Calculated properties

With r²SCAN+rVV10, we obtain for a neutral selenium vacancy (V$_{Se}$) in Au$_{3}$Te$_{6}$Se$_{4}$ [P$\bar{1}$] (selenium-rich environment) a ΔE$_{f}$ of 1.1 eV.
Calculations on a neutral thallium vacancy (V$_{Tl}$) in K$_{3}$TlPr$_{4}$Te$_{8}$ [R$\bar{3}$m] (thallium-rich environment) with r²SCAN+rVV10 yield a ΔE$_{f}$ of 1.6 eV.
Calculations on a neutral sulfur vacancy (V$_{S}$) in MoS$_{2}$ [P6$_{3}$/mmc] (sulfur-rich environment) with HSE06+D3 yield a ΔE$_{f}$ of 3.4 eV.
With r²SCAN+U, we obtain for a neutral oxygen vacancy (V$_{O}$) in rhodonite (MnSiO$_{3}$) [P$\bar{1}$] (oxygen-rich environment) a ΔE$_{f}$ of 5.5 eV.